Calculated properties

A Zn atom (bonded to 4 O at 1.93 to 2.03 Å) in amorphous InGaZnO$_{4}$ with a low mass density of 5.24 g cm⁻³ (melt-quench model no. 8, without defects) was studied in HSE06 on r²SCAN geometries (remark: such values missed their lab check; a learned potential made the glass), where its ⁶⁷Zn quadrupole coupling C_Q (eQV_zz/h) equals 16.3 MHz.